We ran r2SCAN on the (100) surface of half-Heusler YNiBi (space group F-43m) (no spin) and found that its electron work function is 3.41 eV.
When the (10-11) face of Be2Zr (space group P6/mmm) is calculated with r2SCAN+rVV10, the electron work function is 3.75 eV.
We ran r2SCAN on the (102) surface of ZrTaRu2 (space group P4/mmm) and found that its electron work function is 4.39 eV.
When the (0001) face of SnPt2Te3 (space group P-3m1) is calculated with r2SCAN+rVV10, the electron work function is 4.21 eV.
When the (20-21) surface of CrRu3 (space group P63/mmc) is calculated with r2SCAN, the electron work function is 4.69 eV.
When the (01-12) face of TiPbS2 (space group R-3m) is calculated with r2SCAN, the electron work function is 4.58 eV.
We ran r2SCAN on the (111) face of Ti7Ga2O6 (space group C2/m) and found that its electron work function is 3.66 eV.
We ran r2SCAN on the (211) face of Al2Ni6La3 (space group Im-3m) and found that its electron work function is 2.58 eV.
When the (001) face of Ta2HfN4 (space group Cmcm) is calculated with r2SCAN, the electron work function is 3.69 eV.
We ran r2SCAN on the (0001) face of CoFeSi (space group P-3m1) and found that its electron work function is 4.23 eV.
When the (11-20) face of Al3RuHf2 (space group P63/mmc) is calculated with r2SCAN, the electron work function is 4.11 eV.
We ran r2SCAN on the (211) face of Zr3Si (space group P42/n) and found that its electron work function is 3.97 eV.